Calculated properties

Calculations on In-site W with added H close to the a-Al2O3/a-In3GaZn2O8 interface (2.5 Å from interface 1 on the amorphous In3GaZn2O8 side) with DFT-r2SCAN (remark: one site in one model; one charge is only metastable; includes a wider rearrangement of the stack; its depth differs with its charge; the same calculation in HSE06 missed its lab check) yield a (+4/+3) charge transition level above the VBM of amorphous In3GaZn2O8 of 2.88 eV. Calculations on O-vacancy defect near the interface of an amorphous HfO2 film on amorphous In3GaZn2O8 (interface 1, depth 2.9 Å into a-In3GaZn2O8, CN(Ga) = 2, CN(In) = 2) with DFT-HSE06 (remark: one site in one model; one charge is only metastable; the glass itself may hold the carrier; a charge may be bound only by the small cell; this method missed its lab check) yield a (+1/0) charge transition level above the VBM of amorphous In3GaZn2O8 of 2.33 eV, an E_C − E_t (+1/0, a-In3GaZn2O8) of -0.07 eV, a (+1/0) charge transition level above the VBM of amorphous HfO2 of 2.63 eV and an E_C − E_t (+1/0, a-HfO2) of 2.93 eV.